At the DFT (r2SCAN) level, monoclinic Sr₄CrFeO₆ in No. 12 (remark: not the ground state; doubtful: the run may have ended in a false, metastable or unconverged electronic or spin state) shows an average nearest-neighbor distance around Fe (CN = 4) of 1.902 Å. According to DFT (r2SCAN), Ba4FeCuO4F4 in Cmmm has an average nearest-neighbor distance around Fe (CN = 4) of 1.910 Å.